Simulation summary

RPBE predicts that Mo segregated at the Σ5 (210)[001] symmetric tilt grain boundary in fcc Cu (0.86 nm² per solute atom) (remark: the same calculation in r2SCAN missed its lab check) has a lowest segregation energy, referenced to a substitutional site in bulk Cu (negative values favour segregation) of -0.20 eV.